Calculations on an isolated pair of neutral Ga and Ag atoms (lowest electronic state found, head-on collision, by centre-of-mass energy) with scalar-relativistic Hartree-Fock (remark: not checked against measurements) yield a distance of closest approach at 1 eV of 2.081 Å, a distance of closest approach at 3 eV of 1.891 Å, a distance of closest approach at 10 eV of 1.623 Å, a distance of closest approach at 30 eV of 1.375 Å, a distance of closest approach at 100 eV of 1.113 Å and a distance of closest approach at 300 eV of 0.869 Å.
Calculations on a pair of neutral Cs and Ir atoms in vacuum (lowest state identified, atoms colliding head-on, vs. initial relative kinetic energy) with scalar-relativistic r2SCAN (remark: not checked against measurements; lacks spin-orbit coupling, which matters here) yield a distance of closest approach at 1 eV of 1.976 Å, a distance of closest approach at 3 eV of 1.884 Å, a distance of closest approach at 10 eV of 1.717 Å, a distance of closest approach at 30 eV of 1.517 Å and a distance of closest approach at 100 eV of 1.263 Å.
With scalar-relativistic Hartree-Fock, we obtain for a pair of neutral C and S atoms in vacuum (lowest state identified, atoms colliding head-on, vs. initial relative kinetic energy) (remark: not checked against measurements) a distance of closest approach at 1 eV of 1.208 Å, a distance of closest approach at 3 eV of 1.169 Å, a distance of closest approach at 10 eV of 1.077 Å, a distance of closest approach at 30 eV of 0.937 Å, a distance of closest approach at 100 eV of 0.718 Å and a distance of closest approach at 300 eV of 0.4849 Å.
With scalar-relativistic LDA, we obtain for a pair of neutral Xe and Au atoms in vacuum (lowest state identified, atoms colliding head-on, vs. initial relative kinetic energy) (remark: not checked against measurements) a distance of closest approach at 1000 eV of 0.776 Å and a distance of closest approach at 3000 eV of 0.571 Å.
Calculations on a pair of neutral Mn and Br atoms in vacuum (lowest state identified, atoms colliding head-on, vs. initial relative kinetic energy) with scalar-relativistic CCSD(T) (remark: not checked against measurements; less sure, as one determinant describes the pair poorly) yield a distance of closest approach at 1 eV of 1.791 Å, a distance of closest approach at 3 eV of 1.700 Å, a distance of closest approach at 10 eV of 1.516 Å and a distance of closest approach at 100 eV of 1.026 Å.
With scalar-relativistic LDA, we obtain for a pair of neutral Hf and Ir atoms in vacuum (lowest state identified, atoms colliding head-on, vs. initial relative kinetic energy) (remark: not checked against measurements; lacks spin-orbit coupling, which matters here) a distance of closest approach at 1 eV of 1.638 Å, a distance of closest approach at 3 eV of 1.607 Å, a distance of closest approach at 10 eV of 1.525 Å, a distance of closest approach at 30 eV of 1.390 Å and a distance of closest approach at 100 eV of 1.186 Å.
With scalar-relativistic CCSD(T), we obtain for an isolated pair of neutral Nb and Ba atoms (lowest electronic state found, head-on collision, by centre-of-mass energy) (remark: not checked against measurements) a distance of closest approach at 3000 eV of 0.511 Å.
Calculations on a pair of neutral N and Mg atoms in vacuum (lowest state identified, atoms colliding head-on, vs. initial relative kinetic energy) with scalar-relativistic CCSD(T) (remark: not checked against measurements) yield a distance of closest approach at 1 eV of 1.601 Å, a distance of closest approach at 3 eV of 1.454 Å, a distance of closest approach at 30 eV of 0.946 Å, a distance of closest approach at 100 eV of 0.660 Å, a distance of closest approach at 300 eV of 0.4645 Å and a distance of closest approach at 1000 eV of 0.2885 Å.